compound	symmetry	system	theory	remark	computed band gap [eV]	expt.
Ga5H9	I4mm	-	HSE06+D3	-	3.39	-
S	P3221	-	evGW@r2SCAN	-	4.65	S (native sulfur, Fddd): band gap 2.6 eV (approximate)
triclinic C7H16F3NO3S	P-1, No. 2	pressurized to 1 GPa	r2SCAN+rVV10	doubtful: the cell isn't fully relaxed	6.85	-
tetragonal CrMo7	P4/mmm, No. 123	-	DFT-LDA	-	0.00	-